Task: estimate the r2SCAN meta-GGA result for InPO4 (space group No. 82).
Answer: density ρ 3.35 g cm⁻³ and cohesive energy 4.99 eV/atom
Measurements on InPO4 (orthorhombic, Cmcm) find a density of 4.9 g/cm³ (298 K).

Task: estimate the r2SCAN meta-GGA result for ordered Ba2TaW0.5Mo0.5O6 (space group No. 141).
Answer: density ρ 8.37 g cm⁻³ and cohesive energy 6.53 eV/atom

Task: estimate the r2SCAN meta-GGA result for Zn5Li6O8 (space group No. 22).
Answer: density ρ 4.26 g cm⁻³, ΔE vs. competing phases 93 meV atom⁻¹ and cohesive energy 3.80 eV/atom

Q: What does r2SCAN meta-GGA give for Ag2YBiS4 (space group Imma)?
A: The density ρ is 6.04 g cm⁻³ and the cohesive energy is 3.91 eV/atom.

Q: What does r2SCAN+rVV10 give for SnBrF3 (space group No. 127)?
A: The density ρ is 4.15 g cm⁻³, the ΔE vs. competing phases is 45 meV atom⁻¹ and the cohesive energy is 3.67 eV/atom.

Q: What does r2SCAN+rVV10 give for Lu2Cs3Br9 (space group No. 164)?
A: The density ρ is 4.95 g cm⁻³, the ΔE vs. competing phases is 16 meV atom⁻¹ and the cohesive energy is 3.89 eV/atom.

Q: What does GGA-PBE give for GdBa2KS4 (space group No. 121)?
A: The density ρ is 4.27 g cm⁻³, the ΔE vs. competing phases is 242 meV atom⁻¹ and the cohesive energy is 4.34 eV/atom.

Task: estimate the r2SCAN+rVV10 result for SnBaS2 (space group No. 9).
Answer: density ρ 4.51 g cm⁻³, ΔE vs. competing phases 16 meV atom⁻¹ and cohesive energy 4.48 eV/atom
In the lab, SnBaS2 (monoclinic, P21/c) shows a density of 4.6298 g/cm³ (from X-ray cell).

Q: What does GGA-PBE give for KNb4O6 (space group P4/mmm)?
A: The density ρ is 5.83 g cm⁻³, the ΔE vs. competing phases is -16 meV atom⁻¹, the cohesive energy is 6.59 eV/atom and the electronic DOS g(E_F) is 0.30 per eV per atom.

Task: estimate the r2SCAN+rVV10 result for orthorhombic SnF2.
Answer: density ρ 5.10 g cm⁻³, ΔE vs. competing phases 8 meV atom⁻¹ and cohesive energy 4.18 eV/atom
As measured, SnF2 (C2/c) has a cohesive energy of 3.81 eV per atom (heats of formation). As measured, SnF2 (monoclinic, C2/c) has a density of 4.875 g/cm³ (single crystal, 293 K, X-ray).

Task: estimate the GGA-PBE result for CoRh9 (space group C2/m).
Answer: density ρ 11.85 g cm⁻³, ΔE vs. competing phases 19 meV atom⁻¹, cohesive energy 5.64 eV/atom and electronic DOS g(E_F) 1.31 per eV per atom

Task: estimate the r2SCAN meta-GGA result for Au2YGe2 (space group No. 129).
Answer: density ρ 10.43 g cm⁻³, ΔE vs. competing phases 90 meV atom⁻¹, cohesive energy 4.23 eV/atom and electronic DOS g(E_F) 0.32 per eV per atom

Task: estimate the r2SCAN meta-GGA result for RhMn2P2 (space group No. 115).
Answer: density ρ 6.42 g cm⁻³, cohesive energy 4.36 eV/atom and electronic DOS g(E_F) 0.674 per eV per atom

Q: What does r2SCAN+U give for Cs4Ti3F12 (space group Immm)?
A: The density ρ is 4.46 g cm⁻³ and the ΔE vs. competing phases is 60 meV atom⁻¹.

Task: estimate the r2SCAN meta-GGA result for B19 CuNiTi2 (space group No. 25).
Answer: density ρ 6.62 g cm⁻³, ΔE vs. competing phases 51 meV atom⁻¹, cohesive energy 4.70 eV/atom and electronic DOS g(E_F) 0.54 per eV per atom

Task: estimate the GGA-PBE result for CaPdSn2 (space group Cmcm).
Answer: density ρ 6.70 g cm⁻³, ΔE vs. competing phases -44 meV atom⁻¹, cohesive energy 3.65 eV/atom and electronic DOS g(E_F) 0.36 per eV per atom

Task: estimate the r2SCAN meta-GGA result for InCdAsS (space group No. 160).
Answer: density ρ 5.13 g cm⁻³ and ΔE vs. competing phases 22 meV atom⁻¹

Q: What does r2SCAN+rVV10 give for Rb2AgNbS4 (space group I-4)?
A: The density ρ is 3.57 g cm⁻³ and the cohesive energy is 4.11 eV/atom.

Q: What does r2SCAN meta-GGA give for Be2LaH7 (space group No. 92)?
A: The density ρ is 3.39 g cm⁻³, the ΔE vs. competing phases is 105 meV atom⁻¹ and the cohesive energy is 3.01 eV/atom.

Task: estimate the r2SCAN meta-GGA result for Bi6Ga2Ba7 (space group No. 146).
Answer: density ρ 6.58 g cm⁻³, ΔE vs. competing phases 13 meV atom⁻¹ and cohesive energy 3.26 eV/atom

Q: What does GGA-PBE give for CuLaO3 (space group No. 221)?
A: The density ρ is 7.15 g cm⁻³, the ΔE vs. competing phases is 68 meV atom⁻¹, the cohesive energy is 5.38 eV/atom and the electronic DOS g(E_F) is 0.23 per eV per atom.

Q: What does GGA-PBE give for SnCe3 (space group No. 221)?
A: The density ρ is 8.07 g cm⁻³, the ΔE vs. competing phases is -56 meV atom⁻¹, the cohesive energy is 4.48 eV/atom and the electronic DOS g(E_F) is 2.95 per eV per atom.

Q: What does r2SCAN meta-GGA give for TlCe3C (space group No. 221)?
A: The density ρ is 8.23 g cm⁻³, the ΔE vs. competing phases is -100 meV atom⁻¹, the cohesive energy is 4.75 eV/atom and the electronic DOS g(E_F) is 1.06 per eV per atom.

Task: estimate the r2SCAN meta-GGA result for CuAg2F4 (space group No. 64).
Answer: density ρ 6.43 g cm⁻³, ΔE vs. competing phases 39 meV atom⁻¹ and cohesive energy 3.30 eV/atom